Computed values

r2SCAN on r2SCAN+rVV10 geometries run on aminated monoclinic HfO2(001), with 3.8 bridging NH2 and 3.8 bridging OH per nm², surface Hf atom (bonded to 5 O and N; 1.3 Å below the surface's top heavy atom; one of 4 alike) (remark: the surface is metastable, as it has a lower form) finished: Bader charge of Hf (ground state) = 2.57 e, Bader charge of Hf (with the core hole, counting its charge) = 2.71 e